Relaxed structures from a DFT study of interstitial H at the Si core of the 90° Shockley partial in SiC (F-43m)

They can include metastable forms and reference structures, such as a clean host or a free molecule. Learned potentials proposed many of the starting structures, and made any amorphous part.

The defect in the dipole's cell (C288HSi288, charge -3), relaxed in r2SCAN:
577
Lattice="15.0888 -15.1411 0.0158 16.9147 15.1411 -0.0209 0 0 12.3218" pbc="T T T"
Si 17.458 -12.283 0.014
C 12.053 -10.418 0.012
C 17.392 -10.397 0.009
Si 13.834 -9.776 0.011
C 8.442 -7.886 0.019
C 13.82 -7.886 0.008
Si 15.603 -7.251 0.007
C 15.641 -5.365 0.005
C 20.923 -5.377 0.005
Si 22.693 -4.783 0.021
Si 6.615 -4.68 0.015
Si 12.085 -4.71 0.003
Si 17.426 -4.729 0.003
C 22.75 -2.898 0.023
C 27.845 -2.919 0.008
C 6.56 -2.786 0.013
C 17.536 -2.845 0
Si 2.881 -2.195 0.014
Si 14.026 -2.195 0
H 10.1 -1.131 0.043
C 2.617 -0.307 0.035
C 14.3 -0.312 -0.002
Si 0.813 0.321 0.006
Si 6.06 0.369 0.022
C 16.285 2.213 -0.004
C 27.265 2.156 0.006
Si 18.083 2.842 -0.006
Si 29.04 2.83 -0.004
C 18.159 4.737 0
C 23.549 4.683 0.03
C 12.869 4.758 0.003
Si 25.349 5.332 0.008
Si 14.631 5.371 0.001
Si 19.952 5.355 0.004
C 9.339 7.242 -0.004
C 14.638 7.254 0.005
C 19.97 7.257 0.003
Si 11.104 7.849 0.018
Si 16.403 7.885 0
Si 21.761 7.893 0.009
C 11.081 9.713 0.047
C 16.365 9.774 -0.004
C 21.738 9.796 -0.002
Si 12.826 10.352 0.006
Si 18.131 10.409 -0.006
C 18.033 12.299 -0.013
Si 14.47 12.906 -0.017
Si 10.869 0.398 0.128
Si 23.538 2.758 0.064
Si 24.518 -2.323 0.171
C 25.057 -0.499 0.606
Si 8.813 0.546 1.193
C 26.592 -0.496 1.317
C 13.051 -12.938 1.548
C 20.028 -10.363 1.533
Si 16.503 -9.768 1.549
C 11.128 -7.893 1.55
C 16.488 -7.886 1.546
C 21.772 -7.877 1.538
Si 12.926 -7.251 1.549
Si 23.544 -7.293 1.549
Si 18.256 -7.245 1.544
C 12.963 -5.356 1.547
C 18.287 -5.368 1.543
Si 9.361 -4.687 1.529
Si 14.766 -4.727 1.546
Si 20.059 -4.748 1.544
C 20.146 -2.867 1.538
C 9.4 -2.802 1.499
C 14.876 -2.838 1.545
Si 16.69 -2.203 1.537
Si 11.305 -2.14 1.503
C 22.173 -0.38 1.49
C 16.941 -0.318 1.524
Si 18.76 0.312 1.497
Si 30.174 0.311 1.513
C 3.258 2.23 1.536
C 13.653 2.221 1.537
C 18.964 2.202 1.527
C 8.427 2.348 1.481
Si 15.429 2.846 1.537
Si 20.792 2.805 1.532
Si 4.981 2.908 1.519
Si 10.203 2.925 1.508
C 15.5 4.738 1.541
C 20.849 4.711 1.544
C 26.244 4.664 1.541
C 10.221 4.787 1.534
Si 6.696 5.407 1.509
Si 11.99 5.372 1.54
Si 17.279 5.365 1.54
C 17.294 7.26 1.541
Si 13.749 7.868 1.546
Si 19.075 7.891 1.542
C 13.715 9.747 1.548
C 19.044 9.789 1.537
Si 15.464 10.392 1.537
Si 20.827 10.433 1.536
C 15.372 12.279 1.525
Si 17.112 12.929 1.525
C 16.888 14.82 1.521
Si 14.812 -12.294 1.552
C 14.736 -10.408 1.55
Si 11.129 -9.804 1.554
Si 7.541 -7.236 1.561
C 23.539 -5.444 1.558
C 7.543 -5.314 1.553
Si 25.288 -4.839 1.625
C 3.831 -2.81 1.557
Si 21.917 -2.268 1.553
Si 26.963 -2.332 1.555
Si 5.629 -2.144 1.564
C 5.336 -0.254 1.617
C 11.774 -0.301 1.601
Si 3.486 0.343 1.567
Si 13.501 0.327 1.555
Si 26.264 2.729 1.554
Si 22.654 5.33 1.569
C 11.989 7.241 1.555
C 22.665 7.25 1.551
C 25.261 -2.995 1.715
C 24.382 2.109 1.657
Si 23.916 0.234 1.868
C 9.091 -0.288 2.9
Si 8.602 -2.122 3.03
C 29.279 -0.339 3.012
Si 21.335 0.271 3.018
Si 27.4 0.264 2.964
Si 7.572 2.96 3.021
C 7.575 4.813 3.048
C 15.713 -12.928 3.091
Si 17.463 -12.284 3.095
C 12.049 -10.426 3.091
C 17.392 -10.402 3.089
Si 13.831 -9.781 3.09
Si 19.147 -9.756 3.083
C 8.441 -7.889 3.099
C 13.82 -7.891 3.087
C 19.128 -7.885 3.084
Si 15.603 -7.253 3.085
Si 20.89 -7.268 3.08
Si 10.238 -7.238 3.092
C 15.642 -5.368 3.083
C 20.899 -5.412 3.085
C 10.26 -5.325 3.083
Si 22.663 -4.842 3.092
Si 12.079 -4.702 3.087
Si 17.424 -4.731 3.082
Si 6.654 -4.64 3.096
C 22.674 -3.017 3.088
C 27.848 -2.905 3.102
C 12.158 -2.81 3.088
C 17.532 -2.848 3.078
C 6.641 -2.674 3.099
Si 2.873 -2.198 3.09
Si 14.015 -2.195 3.086
Si 19.318 -2.219 3.076
C 2.624 -0.306 3.09
C 14.303 -0.311 3.107
C 19.548 -0.333 3.055
Si 0.824 0.323 3.073
Si 10.868 0.342 3.074
Si 16.106 0.319 3.083
C 11.014 2.236 3.054
C 16.29 2.211 3.075
C 21.659 2.16 3.096
C 27.241 2.161 3.066
C 5.817 2.355 3.073
Si 12.791 2.848 3.069
Si 18.088 2.839 3.072
Si 29.029 2.819 3.062
C 12.848 4.734 3.081
C 18.163 4.736 3.078
C 23.547 4.682 3.129
Si 25.35 5.328 3.087
Si 9.344 5.395 3.068
Si 14.621 5.357 3.08
Si 19.959 5.358 3.083
C 14.631 7.243 3.084
C 9.337 7.252 3.08
C 19.978 7.266 3.081
Si 11.107 7.844 3.101
Si 16.399 7.88 3.08
Si 21.772 7.904 3.086
C 11.09 9.698 3.129
C 16.362 9.77 3.077
C 21.762 9.828 3.079
Si 12.826 10.355 3.093
Si 18.127 10.405 3.075
C 18.028 12.296 3.066
Si 14.465 12.914 3.057
Si 6.018 0.503 3.218
Si 23.527 2.76 3.187
Si 24.352 -2.347 3.268
C 23.848 -0.515 3.73
Si 8.11 0.504 4.254
C 22.306 -0.499 4.404
C 26.735 -0.383 4.549
C 8.435 2.321 4.55
C 13.036 -12.942 4.624
Si 14.806 -12.3 4.63
C 14.732 -10.412 4.63
C 20.026 -10.361 4.633
Si 11.148 -9.783 4.633
Si 16.501 -9.771 4.629
C 11.14 -7.884 4.628
C 16.484 -7.888 4.627
C 21.774 -7.875 4.623
Si 23.544 -7.282 4.636
Si 7.546 -7.231 4.639
Si 12.933 -7.249 4.627
Si 18.253 -7.249 4.623
C 12.97 -5.358 4.623
C 18.283 -5.374 4.623
C 23.541 -5.427 4.644
C 7.551 -5.303 4.636
Si 20.053 -4.76 4.623
Si 9.369 -4.669 4.627
Si 14.772 -4.729 4.623
C 20.132 -2.889 4.619
C 3.807 -2.831 4.627
C 14.885 -2.845 4.62
C 9.403 -2.74 4.63
Si 21.899 -2.325 4.61
Si 26.958 -2.274 4.633
Si 11.302 -2.157 4.645
Si 16.694 -2.204 4.619
Si 5.579 -2.147 4.631
C 16.944 -0.319 4.618
Si 3.422 0.335 4.649
Si 13.44 0.333 4.641
Si 18.741 0.315 4.601
Si 30.153 0.308 4.572
C 3.251 2.23 4.626
C 13.639 2.22 4.616
C 18.953 2.207 4.616
Si 15.427 2.841 4.614
Si 20.775 2.822 4.621
Si 26.334 2.807 4.639
Si 4.977 2.912 4.624
Si 10.196 2.896 4.592
C 15.497 4.734 4.62
C 20.843 4.723 4.627
C 26.278 4.709 4.624
C 10.215 4.766 4.606
Si 22.647 5.341 4.649
Si 6.696 5.407 4.596
Si 11.986 5.365 4.623
Si 17.279 5.362 4.619
C 11.987 7.234 4.637
C 17.291 7.256 4.62
C 22.666 7.26 4.632
Si 13.749 7.862 4.626
Si 19.072 7.884 4.62
C 13.716 9.74 4.627
C 19.038 9.781 4.616
Si 15.463 10.393 4.616
Si 20.818 10.421 4.616
C 15.37 12.285 4.603
Si 17.112 12.93 4.603
C 16.889 14.823 4.586
Si 25.297 -4.828 4.683
C 25.277 -2.975 4.74
C 5.164 -0.282 4.686
C 11.575 -0.27 4.688
C 24.554 2.141 4.742
Si 24.986 0.26 4.954
C 7.827 -0.283 5.97
Si 21.51 0.263 6.049
Si 8.328 -2.14 6.1
C 19.639 -0.335 6.1
C 29.361 -0.342 6.128
Si 16.098 0.32 6.149
Si 27.565 0.263 6.082
C 21.691 2.161 6.137
C 5.873 2.258 6.148
C 11.072 2.344 6.149
Si 7.59 2.932 6.104
C 7.577 4.791 6.129
Si 9.345 5.386 6.146
C 18.031 12.299 6.148
Si 14.471 12.905 6.144
C 15.707 -12.928 6.173
Si 17.457 -12.283 6.175
C 12.053 -10.42 6.174
C 17.392 -10.397 6.17
Si 13.834 -9.777 6.172
Si 19.144 -9.739 6.164
C 8.444 -7.883 6.18
C 13.821 -7.887 6.169
C 19.132 -7.867 6.164
Si 15.603 -7.252 6.168
Si 10.242 -7.242 6.167
Si 20.9 -7.248 6.163
C 15.642 -5.366 6.166
C 20.922 -5.377 6.167
C 10.273 -5.333 6.155
Si 22.693 -4.783 6.182
Si 6.606 -4.694 6.175
Si 12.093 -4.716 6.164
Si 17.426 -4.729 6.163
C 22.75 -2.898 6.184
C 27.845 -2.919 6.169
C 6.527 -2.803 6.172
C 12.197 -2.827 6.16
C 17.537 -2.846 6.159
Si 2.877 -2.196 6.175
Si 14.036 -2.2 6.16
Si 19.329 -2.217 6.151
C 2.615 -0.308 6.196
C 14.3 -0.316 6.158
Si 0.812 0.321 6.168
Si 6.055 0.36 6.182
C 16.284 2.212 6.156
C 27.265 2.155 6.167
Si 18.084 2.842 6.154
Si 23.538 2.758 6.225
Si 29.041 2.829 6.157
Si 12.828 2.892 6.157
C 18.158 4.736 6.161
C 23.55 4.684 6.191
C 12.869 4.763 6.164
Si 25.35 5.333 6.169
Si 14.633 5.373 6.162
Si 19.952 5.355 6.165
C 9.338 7.242 6.157
C 14.638 7.254 6.166
C 19.969 7.256 6.164
Si 11.103 7.849 6.179
Si 16.403 7.884 6.161
Si 21.759 7.89 6.17
C 11.08 9.713 6.208
C 16.364 9.774 6.157
C 21.733 9.792 6.159
Si 12.826 10.352 6.167
Si 18.13 10.408 6.155
Si 24.518 -2.323 6.332
Si 10.92 0.494 6.293
C 25.057 -0.499 6.767
Si 8.823 0.501 7.336
C 26.592 -0.496 7.478
C 9.413 -2.734 7.611
C 8.45 2.319 7.629
C 13.05 -12.938 7.709
Si 14.812 -12.295 7.714
C 14.736 -10.408 7.712
C 20.028 -10.365 7.693
Si 11.13 -9.805 7.714
Si 16.503 -9.768 7.71
C 11.13 -7.893 7.709
C 16.488 -7.885 7.707
C 21.772 -7.879 7.698
Si 12.928 -7.252 7.71
Si 23.543 -7.293 7.71
Si 7.547 -7.231 7.722
Si 18.256 -7.245 7.706
C 12.966 -5.356 7.71
C 18.287 -5.367 7.704
C 23.539 -5.444 7.719
C 7.552 -5.297 7.712
Si 9.374 -4.661 7.674
Si 14.77 -4.728 7.707
Si 20.058 -4.747 7.705
C 20.146 -2.866 7.699
C 3.826 -2.812 7.719
C 14.881 -2.839 7.706
Si 21.917 -2.267 7.714
Si 26.963 -2.332 7.716
Si 11.348 -2.154 7.69
Si 16.694 -2.203 7.697
Si 5.615 -2.144 7.735
C 22.173 -0.379 7.651
C 11.765 -0.299 7.739
C 16.947 -0.318 7.682
Si 3.485 0.343 7.728
Si 13.513 0.324 7.715
Si 18.763 0.312 7.656
Si 30.174 0.311 7.674
C 3.259 2.229 7.697
C 13.653 2.22 7.698
C 18.966 2.203 7.687
Si 26.264 2.729 7.715
Si 15.432 2.845 7.699
Si 20.793 2.806 7.693
Si 4.983 2.905 7.68
Si 10.205 2.945 7.683
C 15.5 4.737 7.701
C 20.851 4.713 7.704
C 26.245 4.665 7.702
C 10.22 4.797 7.697
Si 22.656 5.333 7.73
Si 6.696 5.405 7.669
Si 11.992 5.377 7.704
Si 17.279 5.365 7.7
C 11.989 7.243 7.716
C 17.294 7.26 7.702
C 22.669 7.255 7.712
Si 13.75 7.869 7.707
Si 19.075 7.891 7.703
C 13.715 9.748 7.71
C 19.043 9.789 7.698
Si 15.464 10.392 7.698
Si 20.825 10.43 7.699
C 15.372 12.279 7.686
Si 17.111 12.929 7.687
C 16.888 14.82 7.682
Si 25.288 -4.839 7.786
C 5.337 -0.256 7.779
C 24.382 2.109 7.818
C 25.261 -2.995 7.876
Si 23.916 0.235 8.029
C 9.105 -0.277 9.066
Si 27.4 0.264 9.125
C 17.392 -10.402 9.249
Si 19.147 -9.756 9.243
C 13.82 -7.89 9.249
C 19.128 -7.885 9.244
Si 15.604 -7.252 9.247
Si 20.89 -7.268 9.24
Si 10.239 -7.232 9.247
C 15.642 -5.368 9.246
C 20.899 -5.412 9.245
C 10.262 -5.313 9.232
Si 12.083 -4.697 9.249
Si 17.425 -4.73 9.243
C 22.673 -3.017 9.249
C 17.533 -2.847 9.24
Si 19.319 -2.218 9.237
Si 8.61 -2.112 9.187
C 19.549 -0.332 9.216
C 29.279 -0.338 9.173
Si 0.825 0.323 9.234
Si 10.891 0.349 9.247
Si 16.115 0.32 9.24
Si 21.336 0.272 9.179
C 11.018 2.243 9.214
C 16.294 2.213 9.236
C 27.241 2.161 9.227
C 5.823 2.354 9.232
Si 18.09 2.84 9.232
Si 29.029 2.819 9.223
Si 7.581 2.949 9.179
Si 12.796 2.851 9.235
C 12.85 4.737 9.242
C 18.164 4.737 9.238
C 7.578 4.805 9.203
Si 25.351 5.33 9.248
Si 9.344 5.397 9.234
Si 14.623 5.359 9.242
Si 19.96 5.359 9.244
C 14.632 7.244 9.245
C 9.337 7.253 9.242
C 19.98 7.267 9.242
Si 16.4 7.881 9.242
Si 21.773 7.906 9.247
C 16.362 9.771 9.238
C 21.764 9.83 9.239
Si 18.128 10.406 9.237
C 18.029 12.296 9.228
Si 14.465 12.914 9.218
C 15.713 -12.927 9.252
Si 17.464 -12.284 9.256
C 12.049 -10.426 9.252
Si 13.831 -9.781 9.251
C 8.443 -7.885 9.259
Si 22.663 -4.842 9.253
Si 6.658 -4.636 9.26
C 27.848 -2.905 9.263
C 12.167 -2.804 9.261
C 6.647 -2.67 9.255
Si 2.874 -2.198 9.255
Si 14.023 -2.192 9.25
C 2.625 -0.306 9.252
C 14.318 -0.31 9.261
C 21.66 2.16 9.257
Si 23.528 2.761 9.348
C 23.548 4.684 9.29
Si 11.107 7.845 9.263
C 11.09 9.699 9.29
Si 12.826 10.355 9.255
Si 24.352 -2.347 9.429
Si 6.023 0.501 9.382
C 23.848 -0.514 9.892
Si 8.118 0.515 10.424
C 22.306 -0.499 10.565
C 26.735 -0.383 10.71
Si 30.153 0.308 10.733
C 8.437 2.331 10.712
C 16.89 14.823 10.747
C 13.036 -12.941 10.785
Si 14.807 -12.3 10.791
C 14.732 -10.412 10.791
C 20.027 -10.36 10.791
Si 11.147 -9.78 10.792
Si 16.501 -9.771 10.79
C 11.139 -7.879 10.786
C 16.484 -7.888 10.788
C 21.774 -7.876 10.781
Si 23.544 -7.282 10.798
Si 7.545 -7.23 10.802
Si 12.932 -7.246 10.788
Si 18.253 -7.249 10.784
C 12.968 -5.355 10.785
C 18.283 -5.374 10.785
C 23.541 -5.427 10.805
C 7.549 -5.307 10.797
Si 20.054 -4.76 10.784
Si 25.297 -4.828 10.845
Si 9.364 -4.672 10.78
Si 14.77 -4.726 10.785
C 20.132 -2.888 10.78
C 3.816 -2.827 10.789
C 9.403 -2.771 10.755
C 14.885 -2.843 10.784
Si 21.899 -2.325 10.771
Si 26.958 -2.274 10.794
Si 16.694 -2.203 10.781
Si 5.598 -2.144 10.804
Si 11.282 -2.127 10.829
C 5.168 -0.278 10.848
C 16.945 -0.318 10.78
C 11.635 -0.244 10.817
Si 3.425 0.335 10.81
Si 13.454 0.342 10.792
Si 18.741 0.316 10.762
C 3.252 2.23 10.785
C 13.649 2.226 10.775
C 18.954 2.208 10.777
Si 15.43 2.845 10.775
Si 20.775 2.822 10.782
Si 26.334 2.808 10.8
Si 4.978 2.913 10.783
Si 10.205 2.891 10.765
C 15.5 4.737 10.781
C 20.843 4.723 10.788
C 26.278 4.709 10.785
C 10.216 4.766 10.768
Si 22.647 5.341 10.81
Si 6.697 5.405 10.754
Si 11.986 5.364 10.787
Si 17.28 5.364 10.78
C 11.988 7.234 10.798
C 17.293 7.258 10.781
C 22.665 7.26 10.793
Si 13.749 7.863 10.788
Si 19.074 7.886 10.781
C 13.717 9.74 10.788
C 19.041 9.783 10.776
Si 15.464 10.393 10.777
Si 20.823 10.425 10.779
C 15.37 12.285 10.764
Si 17.113 12.93 10.765
C 25.277 -2.975 10.901
C 24.555 2.141 10.903
Si 24.986 0.26 11.115
C 7.827 -0.254 12.139
Si 21.509 0.262 12.211
Si 27.565 0.263 12.243
C 15.707 -12.928 12.333
Si 19.145 -9.738 12.325
C 19.133 -7.867 12.325
Si 10.24 -7.241 12.327
Si 20.901 -7.249 12.323
C 10.266 -5.337 12.317
C 12.193 -2.826 12.32
Si 19.329 -2.217 12.312
Si 8.425 -2.098 12.272
C 19.637 -0.336 12.262
C 29.361 -0.341 12.289
Si 16.094 0.321 12.311
C 21.691 2.161 12.299
C 5.866 2.265 12.308
C 11.071 2.31 12.302
Si 7.584 2.94 12.267
Si 12.816 2.879 12.315
C 7.576 4.798 12.288
Si 9.346 5.384 12.308
